Simulation summary

C₁₈H₁₀N₂SSe (Pmn2₁, no. 31) / r2SCAN+rVV10 / hole effective mass along [001] 1.8 m_e / hole effective mass along a 11 m_e
Fe₄TeSe₃ (Amm2, no. 38) / r2SCAN+rVV10 / shear modulus 18.3 GPa / elastic modulus (E) 44.6 GPa / Poisson's ratio 0.22 / mass per unit volume 5.50 g/cm³ / K 23.1 GPa / AU 1.5
LaScAl₄ (R3̄m, no. 166) / DFT (r2SCAN) / bare conduction-electron plasma energy Ep 2.95 eV / ħω of the lowest plasmon 13.86 eV / plasmonic FOM (−Re ε/Im ε) at 633 nm 0.10 / solar-weighted absorptance of an optically thick sample 38 % / fraction of daylight transmitted by a 10-nm-thick film 18 % / width of the hyperbolic region 0.00 eV
C₃H₉ClN₂O₂ (P2₁, no. 4) / r2SCAN+rVV10 shifted to the HSE06 gap / photon energy at which the direct absorption coefficient reaches 1 μm⁻¹ 6.68 eV / calculated onset–gap separation (E_onset − E_gap) 0.04 eV / photon energy at which the direct absorption coefficient reaches 10 μm⁻¹ 6.74 eV / direct contribution to the absorption coefficient at 589 nm 0.00 per μm / ideal solar conversion efficiency of a 0.5 micron thick PV cell without phonon-assisted absorption 0.0 %
P₂NHF₄ (P2₁/c, no. 14) / r2SCAN+rVV10 / calculated min. direct gap 5.03 eV
LaRh₂Ga₂ (P4/nmm, no. 129) / DFT (r2SCAN) / absorptive part of the interband relative permittivity at 3 eV 12 / absorptive part of the interband relative permittivity at 5 eV 5.6
CoPt2 (Pnma) / DFT (r2SCAN) / logarithmic derivative of the magnetic moment with respect to volume 0.38 / K 241 GPa
ScMg₂Zn₆ (P6/mmm, no. 191) / DFT (r2SCAN) / Fermi-level DOS projected onto Sc 3d orbitals (per eV per Sc atom) 1.55 / Fermi-level DOS projected onto Zn 3d orbitals (per eV per Zn atom) 0.011